First-principles data

Na6Ge2S7 (#15) / DFT (r2SCAN) / stiffness coefficient c46: -3.1 GPa
Sc4Pd2AuZn (#166) / DFT (r2SCAN) / stiffness coefficient c11: 165 GPa / stiffness coefficient c12: 85.6 GPa / stiffness coefficient c13: 78.1 GPa / stiffness coefficient c33: 161 GPa / stiffness coefficient c44: 34.7 GPa / stiffness coefficient c14: -8.8 GPa
RbO3 (#4) / DFT (r2SCAN) / stiffness coefficient c44: 9.7 GPa / stiffness coefficient c55: 10.3 GPa / stiffness coefficient c66: 8.8 GPa / stiffness coefficient c15: -7.8 GPa / stiffness coefficient c25: -2.9 GPa / stiffness coefficient c35: -3.0 GPa
Cs2Ni3Se4 (#69) / r²SCAN+rVV10 / stiffness coefficient c11: 72.8 GPa / stiffness coefficient c12: 28.6 GPa / stiffness coefficient c13: 13.5 GPa / stiffness coefficient c22: 74.8 GPa / stiffness coefficient c23: 16.0 GPa / stiffness coefficient c33: 26.7 GPa